Simulation summary

formula & system & method & remark & result \\
\hline
unsupported (010) nanosheet comprising 4 cationic layers of orthorhombic Pca21-Hf$_{0.5}$Zr$_{0.5}$O$_2$ & clean slab, c as the polar axis, Hf layers alternating with Zr layers & PBEsol on r²SCAN+rVV10 geometries & not checked against measurements; it may have no barrier to the lower form; only metastable & surface formation energy (mean of both faces) 1.79 J/m2; ΔE vs. bulk monoclinic (P21/c) 796.3 meV per cation; magnitude of the vacuum potential step across the slab 0.00 eV \\
freestanding (111)-oriented monoclinic ZrO$_2$ (P21/c) thin film with a thickness of 5 cation layers & HCl coverage of 3 per 49 Å² on each side & r²SCAN+rVV10 & not checked against measurements & surface formation energy (mean of both faces, relative to the crystal and free HCl at 0 K) 0.02 J/m2; formation energy relative to monoclinic P21/c bulk and gas-phase HCl at 0 K 6.8 meV per cation \\